DFT results

formula, functional, remark, reaction threshold energy from thermochemistry at 0 K [eV]
gas-phase dissociative attachment (e + MoCl2(NH2) → NH2⁻ + MoCl2), B2GP-PLYP-D3(BJ)//ωB97X-D3(BJ), not checked against measurements, 3.06